GAM gives Co2MnNi9Pd3 [Cm, #8] (remark: doubtful: it includes the strain energy of another functional's geometry) an energy of mixing from CoPdNi3 and MnPdNi3 in the R3m structure of -31.87 meV/atom.